First-principles data

optB88-vdW predicts that GeC2N2S2 (P-1) has an electron band mass of 0.96 mₑ.
DFT-r2SCAN gives monoclinic Ba4TeSI2 (#10) a DOS within ~0.2 eV of EF of 0.472 states/eV per atom.